Simulation summary

| Formula | Space group | Functional | Electrons per atom (filled shells, Ag 4d) | Band centre from the valence band top (filled shells, Ag 4d) [eV] | Electrons per atom (filled shells, Cu 3d) | Band centre from the valence band top (filled shells, Cu 3d) [eV] | Electrons per atom (filled shells, S 3p) | Band centre from the valence band top (filled shells, S 3p) [eV] |
|---|---|---|---|---|---|---|---|---|
| Ag3CuS2 | R-3m | r2SCAN+rVV10 | 9.8 | -3.40 | 9.7 | -1.40 | 4.9 | -3.35 |